Simulation summary

crystal; symmetry; method; S-wave velocity of the polycrystalline material [km/s]; elastic Debye temperature θD [K]
tetragonal ordered Co2NiAl0.5In2.5; No. 139; PBEsol; 2.528; 349.0